Calculated properties

orthorhombic tin strontium hafnium oxide (SnSrHf<sub>2</sub>O<sub>6</sub>) (#38) / PBE (remark: doubtful) / electron effective mass 1.11 m0
trigonal niobium zirconium tin sulfide (NbZrSnS<sub>6</sub>) (#156) / PBE / ΔH<sub>f</sub> -0.73 eV/atom
rhombohedral Ge<sub>5</sub>SiC<sub>2</sub> (#160), -2% biaxial strain in the (0001) plane / PET-MAD-S 1.6 (machine-learned potential) / strain-induced change in total energy 4.601 meV per atom / mean biaxial stress (tension positive) -4.303 GPa
CoPdSi (F-43m) / PBE / mean atomic volume 13.9 Å^3/atom
titanium sulfide (TiS<sub>2</sub>), isolated sheet / WC (remark: without LO-TO splitting) / highest optical phonon frequency at Γ 382 cm⁻¹
cubic hafnium tungsten silicide (HfWSi) (#216) / PBEsol / lowest Γ-point phonon frequency excluding acoustic modes (imaginary reported as negative) 117.0 cm⁻¹
monoclinic PbGeBr<sub>4</sub> (#12) / WC (remark: doubtful) / orientationally averaged effective hole mass (harmonic average) 1.620 m0
HfSnS4 (P-3m1) / PET-OMat-S+D3(BJ) (machine-learned potential) / modulus of rigidity (Hill average) 26.39 GPa / E<sub>VRH</sub> 65.25 GPa / C<sub>11</sub> 142.0 GPa / C<sub>12</sub> 37.50 GPa / C<sub>13</sub> 10.76 GPa / C<sub>33</sub> 42.02 GPa